glassy InGaZnO4, H atom (neighbours In at 1.79 Å (which has 5 O); nearest O at 2.63 and 2.66 Å) at an O vacancy holding one H (charge -1; as H on metal; the missing O was bonded to 1 In, 1 Ga and 1 Zn; nearest metals In at 1.8 Å, Zn at 1.9 Å, Ga at 2.1 Å, In at 2.7 Å and In at 3.5 Å) by DFT-r2SCAN (remark: such values missed their lab check, which had only other elements; a learned potential made the glass; it may ionize in a larger cell; metals trap two of the electrons, and in HSE06 such forms are almost never as stable as charge +1) => quadrupole coupling C_Q of ²H 0.058 MHz, field-gradient asymmetry η 0.08
amorphous In-Ga-Zn oxide (In:Ga:Zn = 1:1:2), H atom (neighbours Zn at 1.66 Å (which has 4 O), Zn at 1.68 Å (4 O); nearest O at 2.49 and 2.65 Å) at interstitial H (charge -1; as H on metal; nearest metals Zn at 1.7 Å, Zn at 1.7 Å, Ga at 2.5 Å, Zn at 3.0 Å and Ga at 3.2 Å) by HSE06 on r2SCAN geometries (remark: such values missed their lab check, which had only other elements; a learned potential made the glass; usually not the lowest form at this charge) => quadrupole coupling C_Q of ²H 0.066 MHz, field-gradient asymmetry η 0.27